Simulation summary

Crystal  Space group  Case  Functional  Remark  Result
grain-boundary diffusion of H along the Σ11 (113)[1-10] symmetric tilt boundary of fcc Au  -  -  r2SCAN meta-GGA  this method missed its lab check  activation energy Q for diffusion parallel to [1-10], incl. any defect formation 0.20 eV; activation energy Q for diffusion parallel to [33-2], incl. any defect formation 0.25 eV; activation energy difference relative to bulk diffusion, along the easiest direction 0.03 eV; activation energy in the easiest direction minus the bulk value, plus the segregation energy -0.21 eV
diamond (C)  -  niobium at a substitutional site (Nb_{C}), charge 0, spin 1/2, about D2d symmetry, nucleus: Nb with 12 C at 1.89 to 2.59 Å, part of the defect and with the most spin  r²SCAN on HSE06 geometries  -  Voronoi atomic spin population ρ 0.652 electrons
a-InGaO (In:Ga = 1:2)  -  In atom (bonded to 6 O; 3.51 Å from the defect) at an O vacancy (charge +2; the missing O was bonded to 2 In and 1 Ga; nearest metals Ga at 2.2 Å, In at 2.5 Å, Ga at 2.5 Å, In at 2.9 Å and In at 3.5 Å)  r2SCAN meta-GGA  such values missed their lab check, which had only other elements; a learned potential made the glass  indium-115 quadrupolar coupling C_Q -118 MHz; quadrupolar asymmetry parameter η_Q 0.70
InAlP2  P-4m2  phosphorus-site oxygen (O_{P})  DD-RSH-CAM  this method missed its lab check  E(-/+) - E_VBM 1.12 eV; E_CBM - E(-/+) 1.25 eV
Ti2AlC  P6_3/mmc  interstitial chlorine diffusion, in the slowest direction, along [001]  RPBE + harmonic transition-state theory on rescaled r²SCAN geometries and vibrations  not checked against measurements; one saddle of the network is mostly a move of host atoms, with an assumed prefactor; a lower path may have been missed; most of the impurity would be trapped at vacancies, so a measured diffusivity would be lower  base-10 logarithm of the diffusivity D (m²/s) at 100 °C -67.1; base-10 logarithm of the diffusivity D (m²/s) at 400 °C -39.9; base-10 logarithm of the diffusivity D (m²/s) at 800 °C -27.3; diffusion activation energy Q (from the slope of the Arrhenius plot at 400 °C) 4.51 eV; base-10 logarithm of the Arrhenius prefactor for diffusion in m²/s at 400 °C -6.1
amorphous SiO2 with 4.1 OH per nm²  -  band of the Si-O stretch of O bonded to Hf and Si (mixed with the Hf-O stretch of O bonded to Hf and Si; motion of the slab's own bonds; one mode per cell) at the reacting site before the step O-H* + O-HfBr3* → (O)2HfBr2* + HBr (earlier: HfBr4 binds at O-H and loses Br as HBr), 1.5 nm² cell  DFT (PBEsol)  not checked against measurements; one small patch, and a learned potential made the glass; rough, from few k-points  integrated IR absorption intensity per cell, summed over both in-plane polarisations 470 km/mol
diamond cubic Si  Fd-3m  Al on Si's site next to B on Si's site, net spin 0 μB at charge 0 and 1 μB at charge -1  HSE06 hybrid DFT  such energies were too low in their lab check  vertical luminescence energy for conduction-band electron capture, initial defect charge 0 0.95 eV; vertical photoionisation energy for electron release from charge state -1 1.10 eV; vertical excitation energy from the VBM to the defect level, initial charge state 0 0.19 eV
RuCl4 + N2H4 → Ru(NH2NH)Cl3 + HCl TS (protolysis, gas phase)  -  triplet path  ωB97X-D3(BJ)  -  length of the forming H–Cl bond 1.40 Å; Mayer bond order of the forming H-Cl bond 0.74
cubic BAs  F-43m  interstitial Cr, in the lowest form on its migration path  DFT (PBEsol)  not checked against measurements  relaxation volume in charge state +1 with the Fermi level at the valence band maximum 13.0 Å³; defect relaxation volume in charge state +1 at E_F = E_CBM 11.8 Å³
N_O in an amorphous-HfO2 stack with TiN(001) electrodes on both sides  -  4.5 Å from the electrode's outer plane at interface 1, in the amorphous HfO2, at a site bonded to 3 Hf, 8.6×10¹³ per cm²  r2SCAN meta-GGA  one site in one model; the defect moves or rebonds away from this site  Bader electrons gained by the electrode from the defect -0.37; Bader effective charge of the N atom (negative = electrons gained) -1.70 e; shortest bond length of the N atom, to Hf 2.040 Å
LaF3(0001) slab  -  ligand transfer F* + AlCl(CH3)2 → Cl* + AlF(CH3)2, which hands Cl to a top La atom (originally bonded to 9 F; already with 1 Cl in place of as many F), 1.33 nm² cell  ωB97M-V//r²SCAN+rVV10  not checked against measurements; other bonds change too; the ligand ends on another atom  reaction energy from the most strongly bound state found to the separated products 1.92 eV
gaseous BF2Br  -  name: bromodifluoroborane  binary-encounter-Bethe (BEB) theory on Hartree-Fock orbitals with an ωB97M-V threshold  this method missed its lab check  total electron ionization (EI) cross-section maximum 6.66 Å²